Calculated properties

Calculations on AuRb3Ge4 (Pmmn) with r2SCAN yield a bulk over shear modulus of 1.98, a longitudinal sound speed of 2.70 km/s, a transverse sound speed of 1.49 km/s, a mean sound speed of 1.66 km/s, a Debye temperature of 153 K and a minimum lattice thermal conductivity of 0.31 W/(m K).